Calculations on Hf substituting for Ta (site 5 of 5) in Ta5Nb3W8 [Cmm2] (6.67% Hf) with r2SCAN yield a lattice constant a of 3.225 Å, a lattice constant b of 4.600 Å, a lattice constant c of 36.30 Å, a mean distance from the doped site to its 8 nearest neighbours of 2.830 Å and a change in volume per atom of 0.328 %.
Calculations on NbC [P63/mmc] with r2SCAN yield a lattice constant a of 3.150 Å and a lattice constant c of 15.68 Å.